DFT results

| Formula | Symmetry | System | Theory | Remark | e²qQ/h (⁹¹Zr) [MHz] |
|---|---|---|---|---|---|
| monoclinic ZrO2 | P21/c | Rh on Zr's site, charge +1, spin 1, about C1 symmetry, nucleus: Zr with 7 O at 2.03 to 2.32 Å, 3.45 Å from the atom with the most spin | DD-PBE0 on HSE06 geometries | not checked against measurements | -20.3 |